First-principles data

crystal; symmetry; system; method; remark; electron band mass [m_0]; observed
rhombohedral AgGaS2; R3m; -; LDA; -; 0.30; -
rhombohedral B5SbAs4; R3m; -; r²SCAN; -; 0.29; -
orthorhombic perovskite BaTiO3; -; -; HSE; -; 0.79; BaTiO3 (phase not stated): electron mass 10 m_e (smallest effective mass, slightly oxygen-deficient)
triclinic C8H7ClO2Ru; P-1; (001)-plane biaxial strain: +2%; r²SCAN+D3(BJ); doubtful; 3.14; -
trigonal HfGeSi2O8; P3; -; r²SCAN; -; 0.61; -
rhombohedral CdHfO3; R-3; -; HSE; -; 0.43; -
CsNa2SbSe4; I-42m; -; mBEEF; -; 1.10; -
tetragonal Rb2ZnSnTe4; I-42m; -; PBEsol+U; -; 0.35; -
trigonal ScCsSe2O8; P-3m1; -; MS2; -; 0.63; -
O1-NiO2; P-3m1; -1.6% uniaxial strain along [1-100]; LDA; doubtful: it relaxed to a cell whose proportions differ from the given one's by over 8%; 0.73; -
rhombohedral Cu2NbVO6; R3; uniaxially strained by -1.5% along [0001]; rev-vdW-DF2; doubtful; 2.08; -
C10H6Tl2F4N4; C2/m; at 1 GPa; PBEsol+D3(BJ); -; 1.99; -
trigonal ZnHgSSe; P3m1; -; GGA-PBEsol; doubtful: the gap is so narrow that the bands may be inverted; 0.04; -
cubic Ca2AlTaO6; Fm-3m; -; r²SCAN; -; 0.79; -
Mg2As2O7; P-1; -; rSCAN; -; 0.43; -
C10H34N4Na2O22P4; P-1; -; r²SCAN+D3(BJ); doubtful; 5.15; -
K2AcBiSe4; P2/m; -; LAK; doubtful; 0.33; -
Al3B2As4Sb; Cm; -; BEEF-vdW; -; 0.34; -
C6H8P2; P21/c; -; HSE06+D3; -; 0.51; -
AgP2BiSe6; -; two-dimensional crystal; GGA-PBEsol; -; 0.17; -
cubic Cs2RbIrO6; Fm-3m; -; TASK; -; 1.68; -
tetragonal CS2; P42/mnm; 2 GPa; HSE; -; 0.80; -
triclinic C6H8O4; P1; 4 GPa; LDA; doubtful; 2.41; -
Cu2SiSe3; Cc; -2.4% biaxial strain in the (010) plane, other dimensions held; HSE; -; 0.17; -